Calculated properties

According to r2SCAN, hexagonal LaCoP (P6₃/mmc, No. 194) has a permittivity at 633 nm (ε1) of -1.8 and a permittivity at 633 nm (ε2) of 10.
At the r2SCAN level, Ca2MgAg4Zn3 (P-4m2) shows a permittivity at 633 nm (ε1) of -18 and a permittivity at 633 nm (ε2) of 8.3.
According to r2SCAN, tetragonal FeRhPt₆ (P4/mmm, No. 123) has a permittivity at 633 nm (ε1) of -15 and a permittivity at 633 nm (ε2) of 31.
At the r2SCAN level, Mg2Rh5ZnAs2 (P4/mbm) shows a permittivity at 633 nm (ε1) of -3.0 and a permittivity at 633 nm (ε2) of 16.